Calculated properties

r²SCAN+D4 run on Ta3O7F (space group Cmmm) finished: magnetic moment per atom = 0.00 μB per atom
r²SCAN run on intermetallic TiRhAl5 (space group P4/mmm) finished: magnetic moment per atom = 0.00 μB per atom
PBE0 run on calcium scandium oxide (CaSc2O4) (space group Cmcm) finished: magnetic moment per atom = 0.00 μB per atom
r²SCAN+rVV10 run on W7MoSe16 (space group P-6m2) finished: magnetic moment per atom = 0.00 μB per atom
r²SCAN+U run on juangodoyite Na2Cu(CO3)2 (remark: the magnetic order is undecided) finished: magnetic moment per atom = 0.09 μB per atom
r²SCAN run on MgFeO4 (space group Cmcm) finished: magnetic moment per atom = 0.00 μB per atom
r²SCAN run on cobalt chromium selenide (CoCr2Se4) (space group C2/m) finished: magnetic moment per atom = 0.00 μB per atom
r²SCANh run on thulium copper selenide (TmCuSe2) (space group P3m1) (remark: 4f moments left out) finished: magnetic moment per atom = 0.00 μB per atom
r²SCANh run on Li7Ti12NbO30 (space group R3) finished: magnetic moment per atom = 0.00 μB per atom
r²SCAN run on RhSnS (space group P21/c) finished: magnetic moment per atom = 0.00 μB per atom
r²SCAN run on intermetallic Y2Ir2In (space group P4/mbm) finished: magnetic moment per atom = 0.00 μB per atom
r²SCAN run on CsCl-type ScZn finished: magnetic moment per atom = 0.00 μB per atom
r²SCAN run on Ti2VIn (space group Cmcm) (remark: the magnetic order is undecided) finished: magnetic moment per atom = 0.46 μB per atom
r²SCAN+rVV10 run on calcium rhodium arsenide (CaRhAs2) (space group Cmcm) finished: magnetic moment per atom = 0.00 μB per atom
r²SCANh run on calcium gallium selenide (CaGa2Se4) (space group Fddd) finished: magnetic moment per atom = 0.00 μB per atom
HSE run on KVO3 (space group Pbcm) finished: magnetic moment per atom = 0.00 μB per atom